DFT results

compound & symmetry & system & method & remark & result & experiment \\
\hline
HfTiN2 & R-3m & O substituting for N, 1 in 14 & r2SCAN & - & unit-cell edge length a 3.120 Å; cell length c 15.14 Å; ⟨d⟩ from the doped site to its 6 NNs 2.294 Å; relative variation of the volume per atom 0.246 % & - \\
L12 Cu3Pd & - & Au incorporated on the Cu sublattice (Au_Cu), doped with 3.7% gold & r2SCAN & - & unit-cell edge length a 3.691 Å; ⟨d⟩ from the doped site to its 12 NNs 2.668 Å; relative variation of the volume per atom 1.527 % & - \\
Ca3NZn & Pm-3m, cubic & - & r2SCAN & - & unit-cell edge length a 4.869 Å; density 2.872 g cm⁻³; mean distance to the closest neighbouring atom 2.636 Å; mean Ca–neighbor distance (2 nearest neighbors) 2.434 Å & - \\
Rh3Ti2 & - & (001) surface slab, slab thickness of about 8 Å & PBEsol & - & unit-cell edge length a 3.105 Å; mean distance to the closest neighbouring atom 2.551 Å; separation of the outermost nuclei along the surface normal 5.617 Å & - \\
In2AlSb3 & P1 & - & PBEsol & - & unit-cell edge length a 4.313 Å; cell length b 4.317 Å; cell length c 8.484 Å & - \\
Li3Tl & Fm-3m & Sn substituting for Tl, 1 in 8 & r2SCAN & - & unit-cell edge length a 6.630 Å & - \\
WAl3 & I4/mmm & - & r2SCAN & - & unit-cell edge length a 3.807 Å; cell length c 8.221 Å; density 7.379 g cm⁻³; mean distance to the closest neighbouring atom 2.692 Å; mean W–neighbor distance (12 nearest neighbors) 2.765 Å & - \\
Cs3Hg2RbSn2 & Pm, monoclinic & - & PBEsol & - & unit-cell edge length a 7.057 Å; cell length b 7.034 Å; cell length c 7.346 Å & - \\
La3Pt2RhSn3 & P31m, trigonal & - & r2SCAN & - & unit-cell edge length a 7.652 Å; cell length c 4.192 Å & - \\
6R-Se2Ta & R3m, rhombohedral & Mg incorporated on the Ta sublattice (Mg_Ta) (site 1 of 2), site fraction 1/8 & r2SCAN+D3(BJ) & - & unit-cell edge length a 3.508 Å; cell length c 37.76 Å; ⟨d⟩ from the doped site to its 6 NNs 2.607 Å; relative variation of the volume per atom 2.190 % & - \\
ScZrRuGa & P4mm & - & r2SCAN & - & unit-cell edge length a 3.274 Å; cell length c 6.630 Å & - \\
Ni2S6Ta9 & P-62m, hexagonal & Se incorporated on the S sublattice (Se_S) (4-fold site), doped with 5.56% selenium & r2SCAN & - & unit-cell edge length a 10.15 Å; cell length c 3.387 Å; ⟨d⟩ from the doped site to its 4 NNs 2.580 Å; relative variation of the volume per atom 0.241 % & - \\
O4PtTi & I41md, tetragonal & - & r2SCAN & - & unit-cell edge length a 6.497 Å; cell length c 6.085 Å & - \\
Ag2Pd2Sr7 & Imm2, orthorhombic & - & r2SCAN & - & unit-cell edge length a 4.407 Å; cell length b 16.78 Å; cell length c 10.36 Å & - \\
Mg6PtRh2 & P-3m1, trigonal & - & r2SCAN & - & unit-cell edge length a 4.512 Å; cell length c 8.504 Å & - \\
CdMg3O8Zn4 & C2, monoclinic & Al incorporated on the Zn sublattice (Al_Zn) (site 2 of 3), doped with 25% aluminum & r2SCAN & - & unit-cell edge length a 7.745 Å; cell length b 8.025 Å; cell length c 6.582 Å; ⟨d⟩ from the doped site to its 4 NNs 1.792 Å; relative variation of the volume per atom -0.377 % & - \\
Hg3Te4Zn & I-42m, tetragonal & - & r2SCAN & - & unit-cell edge length a 6.503 Å; cell length c 12.75 Å & - \\
6H-perovskite Ba3CaO9Ru2 & - & Bi incorporated on the Ru sublattice (Bi_Ru), site fraction 1/4 & r2SCAN & not the ground state & unit-cell edge length a 5.971 Å; cell length c 14.68 Å; ⟨d⟩ from the doped site to its 6 NNs 2.106 Å; relative variation of the volume per atom 4.546 % & - \\
Mg3Rh3Bi & R-3m & - & r2SCAN & - & unit-cell edge length a 8.909 Å; cell length c 5.407 Å & - \\
Hf2S5SeSn & - & vanadium incorporated on the Hf sublattice (next to 6 S) in a sheet, site fraction 1/6 & r2SCAN & - & unit-cell edge length a 3.645 Å; cell length b 19.08 Å; separation of the outermost nuclei along the surface normal 3.199 Å; ⟨d⟩ from the doped site to its 6 NNs 2.432 Å; relative change in area per atom -1.519 % & - \\
Al3La3RhSn2 & P-62m, hexagonal & - & r2SCAN & - & unit-cell edge length a 7.530 Å; cell length c 4.543 Å; density 6.237 g cm⁻³; mean distance to the closest neighbouring atom 2.899 Å; min. internuclear distance 2.763 Å & - \\
As2Ga5InP4 & C222, orthorhombic & Zn incorporated on the Ga sublattice (Zn_Ga) (site 1 of 3), site fraction 1/10 & r2SCAN & - & unit-cell edge length a 5.580 Å; cell length b 16.90 Å; cell length c 5.564 Å; ⟨d⟩ from the doped site to its 4 NNs 2.411 Å; relative variation of the volume per atom -0.279 % & - \\
rock-salt TiC & Fm-3m & - & r2SCAN & - & unit-cell edge length a 4.333 Å; density 4.889 g cm⁻³; mean distance to the closest neighbouring atom 2.167 Å; mean C–neighbor distance (6 nearest neighbors) 2.167 Å & a = 4.31 Å (recommended value from several X-ray determinations), density = 4.9 g/cm³ (whisker) \\
AgCl6Cs2Pb & I4/m, tetragonal & Te incorporated on the Cl sublattice (Te_Cl) (site 1 of 2), site fraction 1/18 & PBEsol & - & unit-cell edge length a 7.521 Å; cell length c 10.74 Å; ⟨d⟩ from the doped site to its 2 NNs 2.803 Å; relative variation of the volume per atom 2.032 % & - \\